DFT results

Mo (Im-3m), Ru on one Mo site paired with F displaced from the center of a second, vacant Mo site, cell with 108 lattice sites, actual separation 3.30 Å, nominal site separation 3.15 Å, 2 bridging host atoms, F 5-fold coordinated to Mo by r²SCAN (remark: this method missed its lab check on indium's pairs in Cu and Ag; may include binding to the vacancy beside F) -> binding energy (positive for attraction) 0.280 eV
Ru (P63/mmc), H-O pair (interstitial H and interstitial O), 96-site supercell, 3.21 Å apart, sharing 1 host neighbour, H beside 6 Ru, O beside 4 Ru by r²SCAN (remark: not checked against measurements) -> binding energy (positive for attraction) -0.063 eV